DFT results

With r²SCAN+rVV10, we obtain for a shorted capacitor of polar (Pca21) Hf0.5Zr0.5O2 (001) between Ta(001) electrodes (8 cation planes thick, ordered alloy, bcc Ta strained to fit the film, abrupt single-domain model, polarization counted from cubic fluorite, planes counted from the interface that the polarization points away from) (remark: not checked against measurements) an out-of-plane polar cation-anion offset in cation plane 2 of 0.26 Å, an out-of-plane polar cation-anion offset in cation plane 3 of 0.28 Å, an out-of-plane polar cation-anion offset in cation plane 4 of 0.28 Å, an out-of-plane polar cation-anion offset in cation plane 5 of 0.28 Å, an out-of-plane polar cation-anion offset in cation plane 6 of 0.28 Å and an out-of-plane polar cation-anion offset in cation plane 7 of 0.27 Å.

With r2SCAN, we obtain for boron substituted for silicon at the coincidence interface between silicon-terminated CoSi2(111) and tantalum-terminated WC-structured TaN(0001) (site of lowest segregation energy, one solute atom per 0.86 nm², near-coincidence match of 7:12 surface cells, in-plane rotation 10.9°, misfit accommodated by straining TaN -2.2% and -2.2%) (remark: an idealized interface, with no sites tried inside the TaN) a shortest B-Co distance from the solute of 2.03 Å, a shortest B-Si distance from the solute of 2.32 Å, a shortest B-Ta distance from the solute of 2.35 Å, a Bader charge of the B solute of -0.50 e and a Voronoi volume of the B solute of 11.0 Å³.

With r2SCAN, we obtain for the 12 O atoms (those within 4 Å of the defect) at an O vacancy (charge 0; the missing O was bonded to 2 In and 2 Zn; nearest metals In at 1.4 Å, Zn at 2.2 Å, Zn at 2.6 Å, Zn at 2.6 Å and In at 2.7 Å) in amorphous oxide with a metal composition of In:Ga:Zn = 5:1:6 (remark: not checked against measurements; a learned potential made the glass) a mean initial-state O 1s binding-energy shift (relative to the same atoms without the defect) of 0.09 eV.

Calculations on the conversion of Ru(CH3CH(CH2)CH3)F4* + H* to RuF4* + CH3CH(CH3)CH3* over the Al-terminated (100) surface of RuAl with harmonic transition-state theory on RPBE//rev-vdW-DF2 (remark: the saddle is only one stage's, and another may be higher; a much lower path may exist; DFT didn't follow the whole path) yield a log10 of the forward rate constant in s⁻¹ (200 °C, per site at unit coverages) of -2.2, a log10 of the forward rate constant in s⁻¹ (300 °C, per site at unit coverages) of 0.4, a log10 of the forward rate constant in s⁻¹ (400 °C, per site at unit coverages) of 2.3 and a log10 of the backward rate constant in s⁻¹ (300 °C, per site at unit coverages) of -3.9.

Calculations on an O atom (bonded to 1 In, 2 Ga and 1 Zn; 3.55 Å from the defect) at interstitial H (charge -1; as a hydroxyl; nearest metals Zn at 2.3 Å, Ga at 2.3 Å, In at 2.6 Å, Ga at 2.7 Å and Ga at 3.2 Å) in amorphous InGaZnO4 with LAK on r²SCAN geometries (remark: such values missed their lab check; a learned potential made the glass; it may ionize in a larger cell; metals trap two of the electrons, and in HSE06 such forms are almost never as stable as charge +1; includes a lasting rearrangement of the glass; the sign means little, as η is near 1) yield a quadrupole coupling C_Q of ¹⁷O of 3.14 MHz.

With scalar-relativistic r²SCAN, we obtain for an isolated system of one neutral tantalum atom and one neutral gold atom (sign convention: + for a positive Au end, state: lowest found) a dipole moment (0.45 Å apart) of -2.15 D, a dipole moment (0.5 Å apart) of -2.86 D, a dipole moment (0.6 Å apart) of -3.47 D, a dipole moment (0.7 Å apart) of -4.89 D, a dipole moment (0.8 Å apart) of -1.48 D and a dipole moment (0.9 Å apart) of -1.23 D.

Calculations on the Si-Si bond-breaking attack of HF2⁻(aq) on the SiH2(SiH3)-SiH3 cluster model of silicon (microsolvated by 3 extra waters, 1 mol/L etchant, associative route, not the most favorable path found) with r²SCAN-D4/SMD//B3LYP-D4 (remark: this method missed its lab check) yield a Gibbs energy barrier at 25 °C (largest rise from the reactants or any minimum reached first) of 103.4 kJ/mol.

With r²SCAN+rVV10//rev-vdW-DF2, we obtain for the reaction Mo((CH3)3CN)(NH)* → Mo((CH3)3CNH)N* on Mo/N-terminated β-Mo2N(001) (remark: this method puts whole depositions too far uphill; the program warned about an electronic state) a reaction energy (each species adsorbed separately) of 0.65 eV.